First-principles data

crystal	space group	case	theory	wavenumber of the lowest-lying optical phonon at the Brillouin zone centre (negative if imaginary) [cm-1]
Mg2GaSi	Amm2	-0.75% uniaxial strain along [100]	DFT (PBEsol)	122.2
GaB2P3	P3m1	+0.8% biaxial strain in the (0001) plane	r2SCAN meta-GGA	116.4